Relaxed structures from a DFT study of these cases:
- H2 adsorbed on a full inhibitor layer of acetic acid (bound by AcOH → C2H3O2* + ½ H2; 5.6 per nm²) on bare TiN(100)
- the reaction C2H3O2* + H2 → AcOH + H* at a full inhibitor layer of acetic acid (bound by AcOH → C2H3O2* + ½ H2; 5.6 per nm²) on bare TiN(100)

They can include metastable forms and reference structures, such as a clean host or a free molecule. Learned potentials proposed many of the starting structures, and made any amorphous part.

A slab (C20H32N80O20Ti80), relaxed in r2SCAN+rVV10 with the first 80 atoms held:
232
Lattice="13.3585 0 0 0 13.3585 0 0 0 27.5" pbc="T T F"
N 0 0 6
N 6.679 0 6
Ti 4.676 0.668 6
Ti 11.355 0.668 6
N 2.672 1.336 6
N 9.351 1.336 6
Ti 0.668 2.004 6
Ti 7.347 2.004 6
N 5.343 2.672 6
N 12.023 2.672 6
Ti 3.34 3.34 6
Ti 10.019 3.34 6
N 1.336 4.008 6
N 8.015 4.008 6
Ti 6.011 4.676 6
Ti 12.691 4.676 6
N 4.008 5.343 6
N 10.687 5.343 6
Ti 2.004 6.011 6
Ti 8.683 6.011 6
N 0 6.679 6
N 6.679 6.679 6
Ti 4.676 7.347 6
Ti 11.355 7.347 6
N 2.672 8.015 6
N 9.351 8.015 6
Ti 0.668 8.683 6
Ti 7.347 8.683 6
N 5.343 9.351 6
N 12.023 9.351 6
Ti 3.34 10.019 6
Ti 10.019 10.019 6
N 1.336 10.687 6
N 8.015 10.687 6
Ti 6.011 11.355 6
Ti 12.691 11.355 6
N 4.008 12.023 6
N 10.687 12.023 6
Ti 2.004 12.691 6
Ti 8.683 12.691 6
Ti 0 0 8.112
Ti 6.679 0 8.112
N 4.676 0.668 8.112
N 11.355 0.668 8.112
Ti 2.672 1.336 8.112
Ti 9.351 1.336 8.112
N 0.668 2.004 8.112
N 7.347 2.004 8.112
Ti 5.343 2.672 8.112
Ti 12.023 2.672 8.112
N 3.34 3.34 8.112
N 10.019 3.34 8.112
Ti 1.336 4.008 8.112
Ti 8.015 4.008 8.112
N 6.011 4.676 8.112
N 12.691 4.676 8.112
Ti 4.008 5.343 8.112
Ti 10.687 5.343 8.112
N 2.004 6.011 8.112
N 8.683 6.011 8.112
Ti 0 6.679 8.112
Ti 6.679 6.679 8.112
N 4.676 7.347 8.112
N 11.355 7.347 8.112
Ti 2.672 8.015 8.112
Ti 9.351 8.015 8.112
N 0.668 8.683 8.112
N 7.347 8.683 8.112
Ti 5.343 9.351 8.112
Ti 12.023 9.351 8.112
N 3.34 10.019 8.112
N 10.019 10.019 8.112
Ti 1.336 10.687 8.112
Ti 8.015 10.687 8.112
N 6.011 11.355 8.112
N 12.691 11.355 8.112
Ti 4.008 12.023 8.112
Ti 10.687 12.023 8.112
N 2.004 12.691 8.112
N 8.683 12.691 8.112
Ti 4.677 0.673 10.224
Ti 11.354 0.663 10.229
Ti 0.661 2.009 10.225
Ti 7.358 1.994 10.223
N 5.348 2.672 10.249
Ti 3.34 3.347 10.223
Ti 10.022 3.339 10.23
Ti 6.012 4.675 10.208
Ti 12.691 4.676 10.243
Ti 2.001 6.011 10.229
Ti 8.684 6.005 10.222
N 6.675 6.68 10.249
Ti 11.363 7.343 10.226
Ti 4.664 7.358 10.222
Ti 0.668 8.688 10.229
Ti 7.346 8.678 10.225
Ti 3.339 10.025 10.235
Ti 10.012 10.012 10.222
Ti 6.013 11.354 10.218
Ti 12.69 11.355 10.218
Ti 2.01 12.699 10.22
Ti 8.682 12.685 10.237
N 0.002 0.001 10.254
N 2.671 1.344 10.254
N 9.355 1.331 10.261
N 12.02 2.672 10.261
N 1.334 4.009 10.26
N 8.016 4.002 10.251
N 4.007 5.349 10.251
N 10.69 5.343 10.26
N 0.003 6.68 10.262
N 2.667 8.02 10.26
N 9.352 8.007 10.254
N 5.341 9.353 10.256
N 12.02 9.351 10.253
N 1.338 10.693 10.256
N 8.014 10.683 10.255
N 4.01 12.026 10.254
N 10.683 12.018 10.256
N 6.681 13.357 10.256
N 6.012 4.676 12.238
N 6.011 11.356 12.248
N 12.691 11.355 12.248
N 11.367 0.633 12.297
N 4.668 0.704 12.287
N 0.646 1.993 12.295
N 7.364 1.974 12.289
N 3.371 3.359 12.291
N 10.006 3.36 12.296
N 2.018 5.991 12.294
N 8.652 5.993 12.294
N 4.658 7.378 12.287
N 11.378 7.358 12.294
N 7.355 8.646 12.288
N 0.656 8.719 12.298
N 9.989 9.994 12.286
N 2.032 12.717 12.282
Ti 9.362 1.321 12.379
Ti 2.677 1.358 12.362
Ti 5.355 2.68 12.352
Ti 12.017 2.671 12.376
Ti 1.337 4.003 12.374
Ti 8.011 4.002 12.354
N 12.692 4.676 12.37
Ti 10.685 5.348 12.375
Ti 4.012 5.351 12.353
Ti 0.008 6.681 12.378
Ti 6.67 6.67 12.353
Ti 2.661 8.034 12.376
Ti 9.344 7.993 12.365
Ti 5.338 9.356 12.366
Ti 12.023 9.358 12.359
N 3.341 10.031 12.365
Ti 1.341 10.705 12.367
Ti 8.009 10.67 12.364
Ti 4.014 12.039 12.363
Ti 10.681 12.003 12.367
N 8.681 12.678 12.368
Ti 0 13.353 12.361
Ti 6.682 13.352 12.367
O 9.701 1.477 14.398
O 2.558 1.685 14.394
O 11.713 2.478 14.383
O 5.69 2.811 14.384
O 1.542 3.693 14.388
O 7.705 3.809 14.372
O 4.32 5.536 14.377
O 10.501 5.668 14.386
O 6.331 6.542 14.378
O 0.329 6.857 14.39
O 9.481 7.673 14.394
O 2.343 7.857 14.392
O 5.689 9.486 14.385
O 11.824 9.648 14.377
O 7.717 10.457 14.382
O 1.215 11.056 14.383
O 10.812 11.655 14.389
O 4.295 12.261 14.379
O 0.2 13.061 14.379
O 6.323 13.232 14.392
C 6.74 3.231 14.949
C 5.29 6.111 14.95
C 10.729 1.945 14.969
C 2.088 2.712 14.966
C 9.997 6.669 14.968
C 1.346 7.334 14.969
C 6.732 9.91 14.958
C 11.247 10.613 14.957
C 0.787 12.098 14.953
C 5.266 12.829 14.957
H 8.562 12.795 16.035
C 6.876 2.991 16.425
C 5.177 6.331 16.431
C 6.83 9.724 16.445
C 11.032 10.491 16.438
C 1.032 12.223 16.429
C 5.129 13.069 16.433
H 4.596 0.66 16.548
C 10.799 1.826 16.464
H 7.352 2.012 16.539
C 2.226 2.798 16.46
C 10.052 6.684 16.468
C 1.393 7.235 16.466
H 2.026 12.665 16.542
H 4.668 7.289 16.569
H 7.375 8.791 16.614
H 10.053 10.022 16.577
H 10.993 0.778 16.703
H 3.167 3.315 16.667
H 1.873 6.283 16.712
H 10.946 7.242 16.758
H 8.606 12.781 16.78
H 2.268 1.807 16.906
H 9.84 2.091 16.907
H 11.599 2.446 16.861
H 5.901 2.955 16.908
H 1.412 3.383 16.882
H 7.516 3.743 16.881
H 4.572 5.554 16.894
H 10.133 5.672 16.857
H 6.161 6.391 16.892
H 0.387 7.227 16.881
H 9.185 7.198 16.879
H 1.989 8.043 16.884
H 5.842 9.636 16.891
H 11.79 9.852 16.886
H 7.397 10.539 16.893
H 1.042 11.242 16.903
H 11.008 11.471 16.909
H 4.534 12.282 16.894
H 0.301 12.884 16.891
H 6.103 13.157 16.907

A slab (C20H32N80O20Ti80), relaxed in r2SCAN+rVV10 with the first 80 atoms held:
232
Lattice="13.3585 0 0 0 13.3585 0 0 0 27.5" pbc="T T F"
N 0 0 6
N 6.679 0 6
Ti 4.676 0.668 6
Ti 11.355 0.668 6
N 2.672 1.336 6
N 9.351 1.336 6
Ti 0.668 2.004 6
Ti 7.347 2.004 6
N 5.343 2.672 6
N 12.023 2.672 6
Ti 3.34 3.34 6
Ti 10.019 3.34 6
N 1.336 4.008 6
N 8.015 4.008 6
Ti 6.011 4.676 6
Ti 12.691 4.676 6
N 4.008 5.343 6
N 10.687 5.343 6
Ti 2.004 6.011 6
Ti 8.683 6.011 6
N 0 6.679 6
N 6.679 6.679 6
Ti 4.676 7.347 6
Ti 11.355 7.347 6
N 2.672 8.015 6
N 9.351 8.015 6
Ti 0.668 8.683 6
Ti 7.347 8.683 6
N 5.343 9.351 6
N 12.023 9.351 6
Ti 3.34 10.019 6
Ti 10.019 10.019 6
N 1.336 10.687 6
N 8.015 10.687 6
Ti 6.011 11.355 6
Ti 12.691 11.355 6
N 4.008 12.023 6
N 10.687 12.023 6
Ti 2.004 12.691 6
Ti 8.683 12.691 6
Ti 0 0 8.112
Ti 6.679 0 8.112
N 4.676 0.668 8.112
N 11.355 0.668 8.112
Ti 2.672 1.336 8.112
Ti 9.351 1.336 8.112
N 0.668 2.004 8.112
N 7.347 2.004 8.112
Ti 5.343 2.672 8.112
Ti 12.023 2.672 8.112
N 3.34 3.34 8.112
N 10.019 3.34 8.112
Ti 1.336 4.008 8.112
Ti 8.015 4.008 8.112
N 6.011 4.676 8.112
N 12.691 4.676 8.112
Ti 4.008 5.343 8.112
Ti 10.687 5.343 8.112
N 2.004 6.011 8.112
N 8.683 6.011 8.112
Ti 0 6.679 8.112
Ti 6.679 6.679 8.112
N 4.676 7.347 8.112
N 11.355 7.347 8.112
Ti 2.672 8.015 8.112
Ti 9.351 8.015 8.112
N 0.668 8.683 8.112
N 7.347 8.683 8.112
Ti 5.343 9.351 8.112
Ti 12.023 9.351 8.112
N 3.34 10.019 8.112
N 10.019 10.019 8.112
Ti 1.336 10.687 8.112
Ti 8.015 10.687 8.112
N 6.011 11.355 8.112
N 12.691 11.355 8.112
Ti 4.008 12.023 8.112
Ti 10.687 12.023 8.112
N 2.004 12.691 8.112
N 8.683 12.691 8.112
Ti 4.678 0.674 10.224
Ti 11.354 0.662 10.229
Ti 0.661 2.008 10.226
Ti 7.358 1.993 10.223
N 5.348 2.672 10.25
Ti 3.34 3.346 10.223
Ti 10.023 3.339 10.229
Ti 6.012 4.675 10.209
Ti 12.691 4.676 10.243
Ti 1.999 6.011 10.229
Ti 8.684 6.005 10.223
N 6.675 6.679 10.249
Ti 11.363 7.344 10.226
Ti 4.664 7.357 10.222
Ti 0.669 8.688 10.228
Ti 7.346 8.678 10.224
Ti 3.34 10.024 10.234
Ti 10.011 10.01 10.222
Ti 6.012 11.355 10.218
Ti 12.69 11.355 10.218
Ti 2.01 12.7 10.221
Ti 8.682 12.685 10.237
N 0.002 0.001 10.254
N 2.671 1.344 10.254
N 9.356 1.331 10.261
N 12.021 2.671 10.261
N 1.334 4.008 10.26
N 8.016 4.002 10.252
N 4.006 5.349 10.251
N 10.689 5.343 10.261
N 0.002 6.68 10.262
N 2.667 8.02 10.259
N 9.352 8.007 10.254
N 5.342 9.353 10.255
N 12.021 9.35 10.253
N 1.339 10.692 10.255
N 8.013 10.684 10.255
N 4.009 12.026 10.254
N 10.683 12.017 10.257
N 6.681 13.356 10.257
N 6.011 4.675 12.238
N 6.011 11.355 12.247
N 12.69 11.355 12.249
N 11.367 0.632 12.297
N 4.668 0.705 12.287
N 0.646 1.993 12.294
N 7.365 1.973 12.289
N 3.371 3.359 12.294
N 10.006 3.36 12.295
N 2.017 5.991 12.294
N 8.652 5.993 12.294
N 4.658 7.377 12.286
N 11.378 7.359 12.295
N 7.354 8.646 12.288
N 0.656 8.718 12.298
N 9.989 9.994 12.285
N 2.032 12.716 12.284
Ti 9.361 1.319 12.379
Ti 2.679 1.358 12.363
Ti 5.354 2.681 12.354
Ti 12.016 2.673 12.377
Ti 1.336 4.002 12.375
Ti 8.012 4.003 12.355
N 12.691 4.675 12.372
Ti 4.011 5.349 12.354
Ti 10.686 5.348 12.378
Ti 0.009 6.681 12.38
Ti 6.668 6.672 12.353
Ti 2.663 8.035 12.375
Ti 9.343 7.992 12.363
Ti 5.338 9.356 12.366
Ti 12.023 9.358 12.36
N 3.341 10.031 12.366
Ti 1.341 10.704 12.367
Ti 8.009 10.67 12.365
Ti 4.011 12.037 12.362
Ti 10.681 12.004 12.368
N 8.681 12.679 12.372
Ti 0 13.351 12.36
Ti 6.683 13.352 12.368
O 9.699 1.477 14.399
O 2.554 1.683 14.394
O 11.712 2.476 14.383
O 5.692 2.808 14.384
O 1.539 3.691 14.389
O 7.706 3.807 14.374
O 4.32 5.535 14.377
O 10.496 5.668 14.385
O 6.332 6.539 14.377
O 0.332 6.858 14.392
O 9.477 7.673 14.396
O 2.346 7.858 14.39
O 5.689 9.486 14.384
O 11.825 9.648 14.376
O 7.717 10.455 14.384
O 1.214 11.054 14.382
O 10.813 11.655 14.389
O 4.293 12.259 14.377
O 0.199 13.059 14.38
O 6.32 13.229 14.392
C 6.745 3.222 14.949
C 10.728 1.942 14.969
C 2.081 2.707 14.967
C 5.293 6.104 14.951
C 9.978 6.662 14.968
C 1.35 7.337 14.969
C 6.734 9.904 14.958
C 11.25 10.614 14.957
C 0.787 12.096 14.953
C 5.265 12.822 14.957
H 8.584 12.78 16.03
C 6.888 2.959 16.421
C 5.187 6.312 16.434
C 6.832 9.706 16.443
C 11.043 10.493 16.439
C 1.033 12.219 16.429
C 5.13 13.052 16.435
C 10.809 1.815 16.462
H 7.344 1.97 16.516
C 2.211 2.783 16.462
C 9.989 6.632 16.469
C 1.397 7.241 16.466
H 2.021 12.675 16.542
H 4.603 0.644 16.56
H 4.696 7.277 16.583
H 7.329 8.744 16.603
H 10.075 10.002 16.583
H 11.152 0.8 16.681
H 3.186 3.228 16.681
H 1.818 6.263 16.716
H 9.666 5.65 16.814
H 11.02 6.776 16.803
H 8.611 12.766 16.776
H 2.18 1.789 16.903
H 9.826 1.938 16.912
H 11.523 2.527 16.868
H 5.916 2.936 16.911
H 1.435 3.421 16.88
H 7.546 3.692 16.883
H 4.571 5.54 16.892
H 6.174 6.352 16.892
H 0.393 7.293 16.883
H 9.362 7.416 16.886
H 2.038 8.015 16.881
H 5.842 9.661 16.893
H 11.816 9.871 16.886
H 7.438 10.489 16.895
H 1.057 11.237 16.899
H 10.998 11.474 16.907
H 4.532 12.264 16.89
H 0.295 12.868 16.895
H 6.106 13.128 16.909

A slab (C20H30N80O20Ti80), relaxed in r2SCAN+rVV10 with the first 80 atoms held:
230
Lattice="13.3585 0 0 0 13.3585 0 0 0 27.5" pbc="T T F"
N 0 0 6
N 6.679 0 6
Ti 4.676 0.668 6
Ti 11.355 0.668 6
N 2.672 1.336 6
N 9.351 1.336 6
Ti 0.668 2.004 6
Ti 7.347 2.004 6
N 5.343 2.672 6
N 12.023 2.672 6
Ti 3.34 3.34 6
Ti 10.019 3.34 6
N 1.336 4.008 6
N 8.015 4.008 6
Ti 6.011 4.676 6
Ti 12.691 4.676 6
N 4.008 5.343 6
N 10.687 5.343 6
Ti 2.004 6.011 6
Ti 8.683 6.011 6
N 0 6.679 6
N 6.679 6.679 6
Ti 4.676 7.347 6
Ti 11.355 7.347 6
N 2.672 8.015 6
N 9.351 8.015 6
Ti 0.668 8.683 6
Ti 7.347 8.683 6
N 5.343 9.351 6
N 12.023 9.351 6
Ti 3.34 10.019 6
Ti 10.019 10.019 6
N 1.336 10.687 6
N 8.015 10.687 6
Ti 6.011 11.355 6
Ti 12.691 11.355 6
N 4.008 12.023 6
N 10.687 12.023 6
Ti 2.004 12.691 6
Ti 8.683 12.691 6
Ti 0 0 8.112
Ti 6.679 0 8.112
N 4.676 0.668 8.112
N 11.355 0.668 8.112
Ti 2.672 1.336 8.112
Ti 9.351 1.336 8.112
N 0.668 2.004 8.112
N 7.347 2.004 8.112
Ti 5.343 2.672 8.112
Ti 12.023 2.672 8.112
N 3.34 3.34 8.112
N 10.019 3.34 8.112
Ti 1.336 4.008 8.112
Ti 8.015 4.008 8.112
N 6.011 4.676 8.112
N 12.691 4.676 8.112
Ti 4.008 5.343 8.112
Ti 10.687 5.343 8.112
N 2.004 6.011 8.112
N 8.683 6.011 8.112
Ti 0 6.679 8.112
Ti 6.679 6.679 8.112
N 4.676 7.347 8.112
N 11.355 7.347 8.112
Ti 2.672 8.015 8.112
Ti 9.351 8.015 8.112
N 0.668 8.683 8.112
N 7.347 8.683 8.112
Ti 5.343 9.351 8.112
Ti 12.023 9.351 8.112
N 3.34 10.019 8.112
N 10.019 10.019 8.112
Ti 1.336 10.687 8.112
Ti 8.015 10.687 8.112
N 6.011 11.355 8.112
N 12.691 11.355 8.112
Ti 4.008 12.023 8.112
Ti 10.687 12.023 8.112
N 2.004 12.691 8.112
N 8.683 12.691 8.112
Ti 4.678 0.673 10.224
Ti 11.354 0.663 10.228
Ti 0.66 2.008 10.226
Ti 7.358 1.994 10.222
N 5.348 2.672 10.25
Ti 3.34 3.346 10.223
Ti 10.023 3.339 10.229
Ti 6.011 4.675 10.208
Ti 12.69 4.675 10.243
Ti 1.999 6.012 10.229
Ti 8.683 6.005 10.222
N 6.675 6.679 10.249
Ti 11.363 7.343 10.227
Ti 4.665 7.357 10.222
Ti 0.669 8.688 10.228
Ti 7.345 8.678 10.224
Ti 3.34 10.024 10.235
Ti 10.012 10.01 10.221
Ti 6.011 11.355 10.217
Ti 12.691 11.355 10.219
Ti 2.011 12.7 10.221
Ti 8.683 12.685 10.235
N 0.002 0 10.254
N 2.671 1.344 10.254
N 9.356 1.331 10.26
N 12.021 2.671 10.262
N 1.334 4.008 10.261
N 8.017 4.002 10.251
N 4.006 5.349 10.251
N 10.689 5.343 10.26
N 0.002 6.679 10.262
N 2.667 8.02 10.26
N 9.351 8.007 10.254
N 5.342 9.353 10.256
N 12.021 9.35 10.254
N 1.339 10.693 10.256
N 8.014 10.683 10.254
N 4.009 12.026 10.254
N 10.683 12.017 10.256
N 6.681 13.356 10.256
N 6.011 4.675 12.238
N 6.011 11.355 12.248
N 12.691 11.355 12.248
N 11.367 0.633 12.298
N 4.669 0.705 12.287
N 0.645 1.993 12.296
N 7.364 1.974 12.288
N 3.371 3.358 12.293
N 10.006 3.36 12.294
N 2.017 5.991 12.294
N 8.652 5.992 12.293
N 4.659 7.377 12.288
N 11.377 7.358 12.296
N 7.354 8.646 12.287
N 0.656 8.718 12.298
N 9.989 9.994 12.283
N 2.033 12.716 12.284
Ti 9.36 1.317 12.376
Ti 2.679 1.359 12.364
Ti 5.356 2.68 12.353
Ti 12.014 2.669 12.379
Ti 1.335 4.002 12.376
Ti 8.012 4.003 12.354
N 12.691 4.676 12.373
Ti 4.011 5.348 12.354
Ti 10.688 5.349 12.376
Ti 0.009 6.682 12.38
Ti 6.667 6.671 12.352
Ti 2.664 8.034 12.377
Ti 9.343 7.992 12.363
Ti 5.339 9.357 12.367
Ti 12.022 9.358 12.36
N 3.342 10.031 12.367
Ti 1.342 10.704 12.368
Ti 8.011 10.672 12.364
Ti 4.012 12.038 12.364
Ti 10.681 12.006 12.368
N 8.681 12.679 12.367
Ti 0 13.352 12.361
Ti 6.683 13.352 12.368
O 9.68 1.49 14.392
O 2.562 1.685 14.393
O 11.693 2.492 14.389
O 5.693 2.811 14.385
O 1.547 3.693 14.39
O 7.706 3.813 14.376
O 4.316 5.536 14.375
O 10.477 5.659 14.391
O 6.329 6.539 14.385
O 0.329 6.86 14.389
O 9.46 7.666 14.392
O 2.342 7.862 14.393
O 5.696 9.482 14.389
O 11.818 9.649 14.377
O 7.725 10.45 14.381
O 1.214 11.053 14.382
O 10.806 11.656 14.383
O 4.299 12.258 14.38
O 0.202 13.059 14.378
O 6.327 13.228 14.389
C 10.682 2.004 14.969
C 2.102 2.715 14.966
C 6.741 3.233 14.951
C 5.282 6.115 14.951
C 9.922 6.636 14.966
C 1.339 7.351 14.969
C 6.747 9.893 14.957
C 11.229 10.61 14.952
C 0.785 12.095 14.953
C 5.276 12.816 14.957
C 6.876 2.993 16.428
C 5.149 6.347 16.429
C 6.865 9.679 16.439
C 10.976 10.481 16.426
C 1.023 12.213 16.43
C 5.157 13.031 16.439
H 7.418 2.051 16.544
C 10.65 2.068 16.468
C 2.27 2.805 16.456
C 9.753 6.545 16.456
C 1.367 7.287 16.469
H 9.964 10.078 16.534
H 4.612 0.61 16.581
H 3.266 3.217 16.642
H 8.772 6.097 16.641
H 4.602 7.287 16.551
H 7.409 8.741 16.582
H 2.023 12.64 16.552
H 10.123 2.985 16.746
H 1.874 6.36 16.748
H 10.098 1.22 16.87
H 2.217 1.817 16.91
H 11.659 2.114 16.87
H 5.902 2.894 16.902
H 1.529 3.475 16.886
H 7.463 3.783 16.896
H 4.567 5.553 16.894
H 10.516 5.904 16.89
H 6.124 6.449 16.902
H 0.355 7.259 16.868
H 9.77 7.535 16.908
H 1.931 8.125 16.875
H 5.884 9.587 16.9
H 11.68 9.788 16.881
H 7.441 10.482 16.895
H 1.016 11.231 16.9
H 11.006 11.455 16.909
H 4.582 12.227 16.896
H 0.299 12.882 16.89
H 6.138 13.124 16.9

A slab (C18H28N80O18Ti80), relaxed in r2SCAN+rVV10 with the first 80 atoms held:
224
Lattice="13.3585 0 0 0 13.3585 0 0 0 27.5" pbc="T T F"
N 0 0 6
N 6.679 0 6
Ti 4.676 0.668 6
Ti 11.355 0.668 6
N 2.672 1.336 6
N 9.351 1.336 6
Ti 0.668 2.004 6
Ti 7.347 2.004 6
N 5.343 2.672 6
N 12.023 2.672 6
Ti 3.34 3.34 6
Ti 10.019 3.34 6
N 1.336 4.008 6
N 8.015 4.008 6
Ti 6.011 4.676 6
Ti 12.691 4.676 6
N 4.008 5.343 6
N 10.687 5.343 6
Ti 2.004 6.011 6
Ti 8.683 6.011 6
N 0 6.679 6
N 6.679 6.679 6
Ti 4.676 7.347 6
Ti 11.355 7.347 6
N 2.672 8.015 6
N 9.351 8.015 6
Ti 0.668 8.683 6
Ti 7.347 8.683 6
N 5.343 9.351 6
N 12.023 9.351 6
Ti 3.34 10.019 6
Ti 10.019 10.019 6
N 1.336 10.687 6
N 8.015 10.687 6
Ti 6.011 11.355 6
Ti 12.691 11.355 6
N 4.008 12.023 6
N 10.687 12.023 6
Ti 2.004 12.691 6
Ti 8.683 12.691 6
Ti 0 0 8.112
Ti 6.679 0 8.112
N 4.676 0.668 8.112
N 11.355 0.668 8.112
Ti 2.672 1.336 8.112
Ti 9.351 1.336 8.112
N 0.668 2.004 8.112
N 7.347 2.004 8.112
Ti 5.343 2.672 8.112
Ti 12.023 2.672 8.112
N 3.34 3.34 8.112
N 10.019 3.34 8.112
Ti 1.336 4.008 8.112
Ti 8.015 4.008 8.112
N 6.011 4.676 8.112
N 12.691 4.676 8.112
Ti 4.008 5.343 8.112
Ti 10.687 5.343 8.112
N 2.004 6.011 8.112
N 8.683 6.011 8.112
Ti 0 6.679 8.112
Ti 6.679 6.679 8.112
N 4.676 7.347 8.112
N 11.355 7.347 8.112
Ti 2.672 8.015 8.112
Ti 9.351 8.015 8.112
N 0.668 8.683 8.112
N 7.347 8.683 8.112
Ti 5.343 9.351 8.112
Ti 12.023 9.351 8.112
N 3.34 10.019 8.112
N 10.019 10.019 8.112
Ti 1.336 10.687 8.112
Ti 8.015 10.687 8.112
N 6.011 11.355 8.112
N 12.691 11.355 8.112
Ti 4.008 12.023 8.112
Ti 10.687 12.023 8.112
N 2.004 12.691 8.112
N 8.683 12.691 8.112
Ti 4.678 0.674 10.223
Ti 11.357 0.664 10.225
Ti 0.661 2.006 10.225
Ti 7.357 1.996 10.223
Ti 3.338 3.348 10.223
Ti 10.014 3.322 10.224
Ti 6.017 4.676 10.212
Ti 12.707 4.672 10.242
N 10.689 5.341 10.244
Ti 2 6.015 10.228
Ti 8.674 6.025 10.229
Ti 4.672 7.357 10.227
Ti 11.353 7.362 10.228
N 9.351 8.009 10.227
Ti 0.666 8.684 10.23
Ti 7.358 8.673 10.227
Ti 3.336 10.024 10.233
Ti 10.007 9.998 10.224
Ti 12.688 11.349 10.221
Ti 6.01 11.352 10.217
Ti 2.01 12.7 10.22
Ti 8.684 12.689 10.234
N 2.672 1.344 10.254
N 9.355 1.327 10.258
N 5.348 2.674 10.251
N 12.021 2.673 10.26
N 1.337 4.008 10.26
N 8.018 4.008 10.254
N 4.008 5.349 10.252
N 6.674 6.68 10.258
N 13.357 6.68 10.265
N 2.668 8.02 10.261
N 5.343 9.353 10.259
N 12.02 9.352 10.258
N 1.337 10.692 10.257
N 8.014 10.685 10.258
N 4.009 12.026 10.254
N 10.683 12.016 10.258
N 0.002 13.356 10.253
N 6.681 13.356 10.256
N 6.016 4.678 12.24
Ti 10.691 5.345 12.235
N 6.009 11.357 12.244
N 12.69 11.357 12.249
N 11.369 0.634 12.294
N 4.668 0.706 12.285
N 0.645 1.992 12.292
N 7.365 1.974 12.288
N 3.372 3.358 12.292
N 10.008 3.362 12.298
N 2.016 5.99 12.292
N 11.358 7.341 12.347
N 4.657 7.378 12.29
N 0.652 8.716 12.298
N 7.351 8.651 12.283
N 9.99 10.001 12.279
N 2.033 12.716 12.283
Ti 9.359 1.324 12.377
Ti 2.68 1.36 12.363
Ti 5.358 2.682 12.357
Ti 12.014 2.668 12.376
Ti 1.331 4.003 12.378
Ti 8.019 4.006 12.362
N 12.684 4.675 12.378
Ti 4.009 5.349 12.356
N 8.682 5.999 12.356
Ti 0.003 6.678 12.385
Ti 6.675 6.672 12.377
Ti 2.662 8.032 12.379
Ti 9.343 7.986 12.44
Ti 5.335 9.358 12.372
Ti 12.018 9.353 12.375
N 3.34 10.031 12.364
Ti 1.339 10.704 12.368
Ti 8.01 10.677 12.371
Ti 4.011 12.038 12.363
Ti 10.683 12.009 12.372
N 8.68 12.678 12.362
Ti 0.001 13.351 12.361
Ti 6.682 13.354 12.367
H 9.319 7.98 14.188
O 9.704 1.443 14.393
O 2.561 1.685 14.39
O 11.708 2.461 14.392
O 5.693 2.812 14.385
O 1.542 3.69 14.389
O 7.715 3.794 14.372
O 4.292 5.523 14.373
O 6.3 6.531 14.388
O 0.335 6.851 14.389
O 2.34 7.866 14.391
O 5.693 9.476 14.384
O 11.841 9.672 14.377
O 7.696 10.491 14.376
O 1.218 11.055 14.381
O 10.792 11.657 14.388
O 4.3 12.256 14.377
O 0.197 13.057 14.378
O 6.325 13.233 14.385
C 10.748 1.869 14.965
C 2.101 2.715 14.964
C 6.749 3.221 14.951
C 5.257 6.101 14.954
C 1.337 7.355 14.97
C 6.74 9.901 14.953
C 11.218 10.608 14.953
C 0.783 12.093 14.953
C 5.28 12.81 14.955
C 10.866 1.614 16.439
C 6.889 2.972 16.424
C 5.13 6.323 16.433
C 6.879 9.656 16.426
C 10.932 10.43 16.414
C 1.018 12.211 16.431
C 5.172 13.002 16.441
H 7.359 1.99 16.529
C 2.277 2.808 16.453
C 1.355 7.315 16.469
H 7.412 8.706 16.535
H 10.113 9.708 16.482
H 11.031 0.541 16.566
H 4.648 0.59 16.603
H 3.272 3.226 16.632
H 4.611 7.277 16.564
H 2.016 12.64 16.554
H 1.861 6.393 16.768
H 2.233 1.821 16.909
H 9.933 1.868 16.941
H 11.7 2.166 16.865
H 5.916 2.938 16.911
H 1.535 3.474 16.887
H 7.536 3.717 16.881
H 4.525 5.542 16.891
H 6.109 6.392 16.902
H 0.34 7.294 16.861
H 1.916 8.159 16.865
H 5.905 9.567 16.902
H 11.794 9.998 16.922
H 7.478 10.439 16.889
H 1.013 11.229 16.901
H 10.625 11.365 16.876
H 4.584 12.203 16.887
H 0.291 12.878 16.89
H 6.157 13.068 16.897
